Calculated properties

Task: estimate the r2SCAN+rVV10 result for amorphous Si54B23Ca18Al5 oxide (remark: a learned potential made the glass; this method failed its lab check; its conductivities tend to be low).
Answer: Allen-Feldman thermal conductivity (100 K) 0.395 W/(m K), Allen-Feldman thermal conductivity (150 K) 0.539 W/(m K), Allen-Feldman thermal conductivity (200 K) 0.639 W/(m K), Allen-Feldman thermal conductivity (250 K) 0.711 W/(m K), Allen-Feldman thermal conductivity (400 K) 0.839 W/(m K) and Allen-Feldman thermal conductivity (500 K) 0.885 W/(m K)

Task: estimate the r2SCAN+rVV10 result for amorphous La53Al31Ti16 oxide (remark: a learned potential made the glass; this method failed its lab check; its conductivities tend to be low).
Answer: Allen-Feldman thermal conductivity (100 K) 0.388 W/(m K), Allen-Feldman thermal conductivity (150 K) 0.529 W/(m K), Allen-Feldman thermal conductivity (200 K) 0.629 W/(m K), Allen-Feldman thermal conductivity (250 K) 0.699 W/(m K), Allen-Feldman thermal conductivity (400 K) 0.809 W/(m K) and Allen-Feldman thermal conductivity (500 K) 0.844 W/(m K)

Task: estimate the r2SCAN+rVV10 result for amorphous Hf51La29Sc20 oxynitride with 19% N (remark: a learned potential made the glass; this method failed its lab check; its conductivities tend to be low).
Answer: Allen-Feldman thermal conductivity (600 K) 0.885 W/(m K)

Q: What does r2SCAN+rVV10 give for Ta–Nb–Al–O glass (20.2 at.% Ta, 5.4 at.% Nb, 4.2 at.% Al and 70.2 at.% O) (remark: a learned potential made the glass; this method failed its lab check; its conductivities tend to be low)?
A: The Allen-Feldman thermal conductivity (100 K) is 0.364 W/(m K), the Allen-Feldman thermal conductivity (150 K) is 0.496 W/(m K), the Allen-Feldman thermal conductivity (200 K) is 0.591 W/(m K), the Allen-Feldman thermal conductivity (250 K) is 0.661 W/(m K), the Allen-Feldman thermal conductivity (400 K) is 0.782 W/(m K) and the Allen-Feldman thermal conductivity (500 K) is 0.822 W/(m K).